Calculated properties

Task: estimate the r2SCAN result for Ca$_{3}$VN$_{3}$ (Cmcm, #63).
Answer: net moment 0.0 μB per atom

Q: What does r2SCAN give for Pd3Zn (Pm-3m)?
A: The net moment is 0.0 μB per atom.

Q: What does r2SCAN give for Pb3GeS4 (Pm)?
A: The net moment is 0.0 μB per atom.

Task: estimate the r2SCAN result for TiWAl$_{6}$ (P4/mmm, #123).
Answer: net moment 0.0 μB per atom

Q: What does HSE06 give for Ir3Si5 (P21/c)?
A: The net moment is 0.0 μB per atom.

Q: What does r2SCAN give for Ni2HTeO6 (P1)?
A: The net moment is 0.0 μB per atom.

Task: estimate the r2SCAN result for Pb$_{2}$SiS$_{4}$ (lead thiosilicate) (P2$_{1}$/c, #14).
Answer: net moment 0.0 μB per atom

Q: What does r2SCAN give for Ag$_{2}$SnTe$_{3}$ (Cc, #9)?
A: The net moment is 0.0 μB per atom.

Q: What does r2SCAN give for Li$_{3}$Sc(BO$_{3}$)$_{2}$ (P2$_{1}$/c, #14)?
A: The net moment is 0.0 μB per atom.

Q: What does r2SCAN give for ScGa (Cmcm, #63) (remark: the magnetic order is undecided)?
A: The net moment is 0.1 μB per atom.

Task: estimate the r²SCAN+D4 result for SbS$_{2}$ (C2/m, #12).
Answer: net moment 0.0 μB per atom

Q: What does r²SCAN+rVV10 give for CsTmZnTe$_{3}$ (Cmcm, #63) (remark: 4f moments left out)?
A: The net moment is 0.0 μB per atom.

Task: estimate the HSE06 result for ScB$_{3}$O$_{6}$ (C2, #5).
Answer: net moment 0.0 μB per atom

Q: What does r2SCAN give for Zr$_{7}$Ir$_{2}$Te$_{2}$ (Imm2, #44)?
A: The net moment is 0.0 μB per atom.

Task: estimate the r2SCAN result for NaNi$_{5}$Ge$_{3}$ (Cmcm, #63).
Answer: net moment 0.0 μB per atom

Task: estimate the r2SCAN result for NbO (niobium(II) oxide) (Fm-3m, #225).
Answer: net moment 0.0 μB per atom

Task: estimate the r2SCAN result for Ca$_{2}$Co$_{12}$Si$_{7}$ (P-6, #174).
Answer: net moment 0.0 μB per atom

Task: estimate the r2SCAN result for Zr$_{4}$FeCo (I422, #97).
Answer: net moment 0.0 μB per atom

Task: estimate the r2SCAN result for Sc$_{2}$ZnO (R-3m, #166).
Answer: net moment 0.0 μB per atom

Q: What does r²SCAN+rVV10 give for Rb$_{2}$ZrSe$_{3}$ (C2/c, #15)?
A: The net moment is 0.0 μB per atom.

Task: estimate the HSEsol result for Tl$_{8}$ZnSn$_{7}$P$_{8}$S$_{32}$ (P1, #1).
Answer: net moment 0.0 μB per atom

Q: What does r²SCAN+rVV10 give for Ba3P4 (Fdd2)?
A: The net moment is 0.0 μB per atom.

Q: What does r2SCAN give for BaPdAl (Pbcm, #57)?
A: The net moment is 0.0 μB per atom.

Task: estimate the r2SCAN result for Hf$_{3}$ZrO$_{8}$ (I-42m, #121).
Answer: net moment 0.0 μB per atom